Simulation summary

Task: estimate the ωB97X-D3(BJ) result for gaseous IrHF3⁺ (singlet, cation of: trifluorohydridoiridium).
Answer: Ir–H distance 1.521 Å, distance between the central Ir atom and a coordinating F atom 1.782 Å, angle F-Ir-F 120 ° and bond angle ∠(F–Ir–H) 93 °

Task: estimate the ωB97X-D3(BJ) result for the gas-phase ligand exchange Ir(acac)(cod) + BH3 → IrH(cod) + BH2OC(CH3)(CHC(CH3)(O)) (acac: acetylacetonate, cod: 1,5-cyclooctadiene).
Answer: new Ir–H bond length in the first product 1.64 Å, Ir–H Mayer bond order in the first product (new bond) 0.91, Ir Hirshfeld charge (first product) 0.16 e, B-O distance (new bond, second product) 1.53 Å, Mayer bond order of the second product's new boron–oxygen bond 1.58 and Hirshfeld charge on B in the second product 0.06 e

Q: What does ωB97X-D3(BJ) give for gas-phase ligand exchange between IrH(CO)$_{4}$ and SiH$_{2}$Cl$_{2}$ to form IrCl(CO)$_{4}$ and SiH$_{3}$Cl?
A: The d(Ir-H) for the reacting bond of reactant 1 is 1.62 Å, the Mayer's bond order for the reacting iridium-hydrogen bond in the first-listed reactant is 0.76, the q$_{Hirshfeld}$(Ir) in the first reactant is -0.02 e, the bond distance d(Si–Cl) (reactant 2, reacting bond) is 2.04 Å, the Mayer bond index for the Si-Cl bond that reacts in the second reactant is 1.18 and the Hirshfeld atomic charge q(Si) in the second reactant is 0.35 e.

Q: What does ωB97X-D3(BJ) give for gaseous IrHF⁺ (triplet, cation of: fluorohydridoiridium)?
A: The Ir–H distance is 1.535 Å, the Ir–F distance is 1.795 Å and the bond angle ∠(F–Ir–H) is 99 °.

Q: What does ωB97X-D3(BJ) give for gaseous IrHF3⁻ (triplet, anion of: trifluorohydridoiridium)?
A: The Ir–H distance is 1.605 Å, the min. Ir-F distance (centre to ligand) is 1.875 Å, the maximum Ir–F distance (central atom to ligand) is 2.024 Å, the smallest F–Ir–F valence angle is 91 °, the maximum F-Ir-F angle is 178 ° and the smallest angle between Ir–F and Ir–H bonds at the same Ir atom is 89 °.

Task: estimate the ωB97X-D3(BJ) result for the abstraction reaction IrH(CO)$_{4}$ + H → Ir(CO)$_{4}$ + H$_{2}$ in the gas phase.
Answer: d(Ir-H) for the reacting bond of reactant 1 1.62 Å, Mayer's bond order for the reacting iridium-hydrogen bond in the first-listed reactant 0.76 and q$_{Hirshfeld}$(Ir) in the first reactant -0.02 e

Task: estimate the ωB97X-D3(BJ) result for gas-phase ligand exchange between Ir(CH$_{2}$CHCH$_{2}$)(CO)$_{3}$ and AlH$_{3}$ to form IrH(CO)$_{3}$ and AlH$_{2}$(CH$_{2}$CHCH$_{2}$).
Answer: new Ir–H bond length in the first product 1.65 Å, Ir–H Mayer bond order in the first product (new bond) 0.78, Ir Hirshfeld charge (first product) -0.10 e, Al-C distance (new bond, second product) 2.01 Å, Mayer bond order of the second product's new aluminum–carbon bond 1.56 and Hirshfeld charge on Al in the second product 0.39 e

Q: What does ωB97X-D3(BJ) give for gaseous IrH(chd)⁻ (doublet, anion of: (1,3-cyclohexadiene)hydridoiridium)?
A: The distance between the central Ir atom and a coordinating H atom is 1.680 Å, the min. Ir-C distance (centre to ligand) is 2.118 Å, the maximum Ir–C distance (central atom to ligand) is 2.160 Å and the H-Ir-chd angle is 154 degrees.

Task: estimate the ωB97X-D3(BJ) result for the gas-phase reaction between IrH(CO)$_{4}$ and OH yielding Ir(CO)$_{4}$ and H$_{2}$O by abstraction.
Answer: d(Ir-H) for the reacting bond of reactant 1 1.62 Å, Mayer's bond order for the reacting iridium-hydrogen bond in the first-listed reactant 0.76 and q$_{Hirshfeld}$(Ir) in the first reactant -0.02 e

Task: estimate the ωB97X-D3(BJ) result for the reactant complex of the gas-phase abstraction IrH(CO)4 + CH3 → Ir(CO)4 + CH4 (doublet).
Answer: Ir–H distance (bond broken in the reaction) 1.62 Å, Ir–H Mayer BO (bond cleaved in the reaction) 0.76, C–H distance (bond formed in the reaction) 3.76 Å and MBO(C–H) for the bond formed during the reaction 0.00

Q: What does ωB97X-D3(BJ) give for gaseous IrH(PF3)2 (name: hydridobis(trifluorophosphine)iridium)?
A: The Ir–H distance is 1.538 Å, the distance between the central Ir atom and a coordinating P atom is 2.175 Å, the bond angle ∠(H–Ir–P) is 85 ° and the angle P-Ir-P is 141 °.

Task: estimate the ωB97X-D3(BJ) result for the gas-phase abstraction IrH(CO)4 + CH3 → Ir(CO)4 + CH4.
Answer: d(Ir-H) for the reacting bond of reactant 1 1.62 Å, Mayer's bond order for the reacting iridium-hydrogen bond in the first-listed reactant 0.76 and q$_{Hirshfeld}$(Ir) in the first reactant -0.02 e

Task: estimate the ωB97X-D3(BJ) result for gaseous IrH(PF3)3 (name: hydridotris(trifluorophosphine)iridium).
Answer: Ir–H distance 1.651 Å, distance between the central Ir atom and a coordinating P atom 2.198 Å, smallest angle between Ir–H and Ir–P bonds at the same Ir atom 82 °, max. bond angle H-Ir-P 179 °, smallest P–Ir–P valence angle 98 ° and maximum P-Ir-P angle 155 °

Task: estimate the ωB97X-D3(BJ) result for gaseous IrH(CO)2⁺ (doublet, cation of: dicarbonylhydridoiridium).
Answer: Ir–H distance 1.532 Å, distance between the central Ir atom and a coordinating C atom 1.984 Å, angle C-Ir-C 174 ° and bond angle ∠(C–Ir–H) 87 °

Q: What does ωB97X-D3(BJ) give for gaseous IrHF2⁺ (quartet, cation of: difluorohydridoiridium)?
A: The Ir–H distance is 1.550 Å, the distance between the central Ir atom and a coordinating F atom is 1.803 Å, the angle F-Ir-F is 173 ° and the bond angle ∠(F–Ir–H) is 94 °.

Q: What does ωB97X-D3(BJ) give for the gas-phase ligand exchange IrH(CO)4 + Al(CH3)3 → Ir(CH3)(CO)4 + AlH(CH3)2?
A: The d(Ir-H) for the reacting bond of reactant 1 is 1.62 Å, the Mayer's bond order for the reacting iridium-hydrogen bond in the first-listed reactant is 0.76, the q$_{Hirshfeld}$(Ir) in the first reactant is -0.02 e, the bond distance d(Al–C) (reactant 2, reacting bond) is 1.96 Å, the Mayer bond index for the Al-C bond that reacts in the second reactant is 1.05 and the Hirshfeld atomic charge q(Al) in the second reactant is 0.59 e.

Q: What does ωB97X-D3(BJ) give for the gas-phase ligand exchange Ir(C2H4)2Cp + AlH3 → IrH(C2H4)2 + AlH2Cp?
A: The new Ir–H bond length in the first product is 1.53 Å, the Ir–H Mayer bond order in the first product (new bond) is 1.01, the Ir Hirshfeld charge (first product) is 0.20 e, the Al-C distance (new bond, second product) is 2.23 Å, the Mayer bond order of the second product's new aluminum–carbon bond is 1.88 and the Hirshfeld charge on Al in the second product is 0.40 e.